With MS-B86bl, we obtain for Hf4NbS10 (space group C2/m) a density of states within about 0.4 eV of the Fermi level of 0.265 states/eV per atom. Calculations on Ru substituting for Fe in Y2Fe2CSn2 (space group C2/m) (1 in 8) with HSE06 yield a density of states within about 0.4 eV of the Fermi level of 0.384 states/eV per atom. Calculations on neutral V_Al in ZnAl (space group P4/nmm) (32 atoms/cell) with HLE17 (remark: doubtful) yield a density of states within about 0.4 eV of the Fermi level of 0.370 states/eV per atom. With MS1, we obtain for a neutral Zr vacancy (next to 5 Ni, 7 V and 4 Zr) in ZrVNi (space group Amm2) (36-atom cell) a density of states within about 0.4 eV of the Fermi level of 1.135 states/eV per atom. With HSE12s, we obtain for Hf_Ta in TaRu3Al2 (space group P4/mmm) (site fraction 1/4) a density of states within about 0.4 eV of the Fermi level of 0.257 states/eV per atom. With r2SCAN+rVV10, we obtain for Au_Cu (site 2 of 2) in MgCu2Zn10 (space group P-1) (site fraction 1/4) a density of states within about 0.4 eV of the Fermi level of 0.264 states/eV per atom. With r2SCAN+rVV10, we obtain for Li_Ni in NiCu2Al2 (space group R-3m) (site fraction 1/7) a density of states within about 0.4 eV of the Fermi level of 0.499 states/eV per atom. Calculations on SnGe5 (space group Pmm2) with LDA yield a density of states within about 0.4 eV of the Fermi level of 0.049 states/eV per atom. Calculations on Hf3CrAl3Ge2 (space group P31m) with AM05 yield a density of states within about 0.4 eV of the Fermi level of 0.512 states/eV per atom. Calculations on Mg_Zn in tetragonal ZnV2O4 (site fraction 1/4) with r2SCAN (remark: not the ground state; doubtful: the cells may differ in a second way, such as a distortion that only some of them made, so their differences needn't come from the stated change) yield a density of states within about 0.4 eV of the Fermi level of 0.469 states/eV per atom. Calculations on neutral V_Ga in Hf2GaC (space group R-3m) (28 atoms/cell) with HSE06 yield a density of states within about 0.4 eV of the Fermi level of 0.285 states/eV per atom. Calculations on neutral V_As (site 3 of 4) in Ga3BAs4 (space group P3m1) (32 atoms/cell) with PBEsol yield a density of states within about 0.4 eV of the Fermi level of 0.122 states/eV per atom. Calculations on Cu substituting for Ag in Ti2AgAl3 (space group C2/m) (1 in 6) with r2SCAN yield a density of states within about 0.4 eV of the Fermi level of 0.482 states/eV per atom. With r2SCAN, we obtain for IrPd2AgO6 (space group R3) a density of states within about 0.4 eV of the Fermi level of 0.589 states/eV per atom, a shear modulus (Hill average) of 21.24 GPa, a Young's modulus (Hill average) of 61.03 GPa, an elastic constant C11 of 247.6 GPa, an elastic constant C12 of 159.2 GPa and an elastic constant C13 of 129.8 GPa. Calculations on Li_Nb in A15 Nb3Au (site fraction 1/24) with r2SCAN yield a density of states within about 0.4 eV of the Fermi level of 1.014 states/eV per atom. With r2SCAN, we obtain for In_Ga (site 3 of 3) in La2IrPt3Ga4 (space group C222) (site fraction 1/12) a density of states within about 0.4 eV of the Fermi level of 0.542 states/eV per atom.